{"formula": "F-terminated m-HfO2(-111) (18.3 F nm⁻²)", "case": "P atom (bonded to 3 H, and to Hf of the surface) of intact adsorbed PH3, adsorption density 0.76 nm⁻²", "xc": "r2SCAN ΔSCF on r2SCAN+rVV10 geometries", "remark": "not checked against measurements; the surface is metastable, as it has a lower form; a bond of the surface opens", "core-level P 2p3/2 binding-energy shift (relative to P bonded to 3 H in gaseous PH3) [eV]": 0.44, "initial-state part of the P 2p3/2 shift (relative to P bonded to 3 H in gaseous PH3) [eV]": 2.00, "final-state (screening) part of the P 2p3/2 shift (relative to P bonded to 3 H in gaseous PH3) [eV]": -1.56}